monoclinic HfO2, nearest-neighbor S_O–W_Hf pair, charge -1, spin 3/2, on the O site with 3 Hf at a mean 2.08 Å, about C1 symmetry, nucleus: O with 1 W at 2.08 Å and 3 Hf at 2.08 to 2.19 Å, 2.08 Å from the atom with the most spin by r2SCAN on HSE06 geometries -> ¹⁷O nuclear quadrupole coupling e²Qq/h -1.37 MHz, Voronoi spin population of the atom 0.112 electrons
α-Al2O3, nearest-neighbor Hf_Al–Zr_Al pair, charge +1, spin 1/2, about C3 symmetry, nucleus: O with 3 Al at 1.84 to 1.99 Å and 1 Zr at 2.02 Å, 2.02 Å from the atom with the most spin, mean of 3 alike by r2SCAN on HSE06 geometries (remark: the sign means little, as η is near 1) -> ¹⁷O nuclear quadrupole coupling e²Qq/h 2.49 MHz
β-Ga2O3 [C2/m], K_Ga, charge +1, spin 3/2, on the Ga site with 4 O at a mean 1.84 Å, about C1 symmetry, nucleus: O with 2 Ga at 1.86 to 1.88 Å and 1 K at 2.31 Å, 3.84 Å from the atom with the most spin by PBEsol on HSE06 geometries (remark: a lower, rearranged state exists; the sign means little, as η is near 1) -> ¹⁷O nuclear quadrupole coupling e²Qq/h 9.63 MHz
Si2N2O [Cmc21], B on Si's site next to C on N's site, charge -1, spin 1/2, about C1 symmetry, nucleus: O with 2 Si at 1.62 to 1.64 Å, 2.8 Å from the atom with the most spin by r2SCAN on HSE06 geometries -> ¹⁷O nuclear quadrupole coupling e²Qq/h -5.06 MHz, Voronoi spin population of the atom 0.022 electrons
MgO, nearest-neighbor Ga_Mg–Ti_Mg pair, charge -1, spin 1, about C2v symmetry, nucleus: O with 5 Mg at 2.05 to 2.15 Å and 1 Ga at 2.18 Å, 4.56 Å from the atom with the most spin, mean of 2 alike by r2SCAN on HSE06 geometries -> ¹⁷O nuclear quadrupole coupling e²Qq/h -0.92 MHz, Voronoi spin population of the atom -0.011 electrons
ordered Hf0.5Zr0.5O2 [Pc], nearest-neighbor Ga_Hf–Ti_Hf pair, polar orthorhombic phase, Hf and Zr in alternate (001) planes, charge 0, spin 1/2, about C1 symmetry, nucleus: O with 1 Hf at 2.10 Å, 1 O at 2.17 Å, 1 Ti at 2.17 Å and 1 Zr at 2.22 Å, 2.17 Å from the atom with the most spin by r2SCAN on HSE06 geometries (remark: a lower, rearranged state exists) -> ¹⁷O nuclear quadrupole coupling e²Qq/h -6.28 MHz, Voronoi spin population of the atom 0.457 electrons
C-type Y2O3, nearest-neighbor Si_Y–H_i pair, charge +1, spin 1/2, on the Y site with 6 O at a mean 2.28 Å, about C1 symmetry, nucleus: O with 1 Si at 1.66 Å and 3 Y at 2.37 to 2.68 Å, 1.66 Å from the atom with the most spin by r2SCAN on HSE06 geometries (remark: this charge is never the stable one) -> ¹⁷O nuclear quadrupole coupling e²Qq/h -3.54 MHz, Voronoi spin population of the atom 0.050 electrons
monoclinic ZrO2, nearest-neighbor Cl_O–La_Zr pair, charge +1, spin 1/2, on the O site with 3 Zr at a mean 2.09 Å, about C1 symmetry, nucleus: O with 4 Zr at 2.17 to 2.28 Å, 2.8 Å from the atom with the most spin by r2SCAN on HSE06 geometries (remark: this charge is never the stable one) -> ¹⁷O nuclear quadrupole coupling e²Qq/h -0.96 MHz, Voronoi spin population of the atom 0.028 electrons
ZnO, nearest-neighbor S_O–Vac_O pair, charge +1, spin 1/2, about Cs symmetry, nucleus: O with 4 Zn at 1.93 to 1.99 Å, 3.49 Å from the atom with the most spin, mean of 2 alike by r2SCAN on HSE06 geometries (remark: this charge is never the stable one) -> ¹⁷O nuclear quadrupole coupling e²Qq/h -0.94 MHz, Voronoi spin population of the atom 0.037 electrons
ZrSiO4 [I41/amd], Al_Si, charge 0, spin 1/2, about Cs symmetry, nucleus: O with 1 Si at 1.63 Å and 2 Zr at 2.13 to 2.31 Å, 2.8 Å from the atom with the most spin, mean of 2 alike by r2SCAN on HSE06 geometries (remark: a lower, rearranged state exists) -> ¹⁷O nuclear quadrupole coupling e²Qq/h 2.50 MHz, Voronoi spin population of the atom 0.038 electrons
alpha-quartz SiO2, nearest-neighbor Hf_Si–S_O pair, charge -1, spin 1/2, about C1 symmetry, nucleus: O with 1 Si at 1.59 Å and 1 Hf at 1.94 Å, 1.94 Å from the atom with the most spin by r2SCAN on HSE06 geometries (remark: this charge is never the stable one) -> ¹⁷O nuclear quadrupole coupling e²Qq/h -2.68 MHz, Voronoi spin population of the atom 0.016 electrons
rutile TiO2, Ir_Ti, charge +2, spin 3/2, about D2h symmetry, nucleus: O with 3 Ti at 1.93 to 2.00 Å, 3.5 Å from the atom with the most spin, mean of 4 alike by r2SCAN on HSE06 geometries (remark: the sign means little, as η is near 1) -> ¹⁷O nuclear quadrupole coupling e²Qq/h 1.16 MHz